Computed values

With transition-state theory on PBE0-D3(BJ), we obtain for the gas-phase reaction TiHCl3 → TiCl2 + HCl (remark: not checked against measurements; the saddle lies below the separated products; the products need a change of spin) a log10[k∞(200 °C)/s⁻¹] of -8.4, a log10[k∞(300 °C)/s⁻¹] of -4.4 and a log10[k∞(400 °C)/s⁻¹] of -1.7.

With PBEsol ΔSCF on r2SCAN+rVV10 geometries, we obtain for a surface Ru atom (bonded to 6 Al and 4 Ru, and to S of the adsorbate; 0.1 Å above the adsorbate-free surface's top heavy atom; one of 2 alike) beside intact adsorbed EtSH on bare RuAl (110) substrate (coverage 1.00 × 10¹⁴ cm⁻²) (remark: its lab check passed, but had no case like this; at best metastable, as a reacted form is lower) a Ru 3d5/2 BE shift from the substrate signal of 0.20 eV.